Calculated properties

Within GGA-PBE, the Bi_Si defect (site 2 of 5) in rhombohedral Si₅CGe₄ in No. 160 (1 of 15 replaced) is found to have a density of electronic states g(E) within roughly 0.4 eV on either side of the Fermi level of 0.128 states/eV per atom.
Substitutional vanadium on the tungsten site (site 2 of 4) in trigonal ordered WS₁.₅Se₀.₅ in No. 156 (x_V = 25%) was studied in LAK, where its total spin moment per cell equals 0.935 μ_B and its maximum site-projected spin moment equals 0.982 μ_B.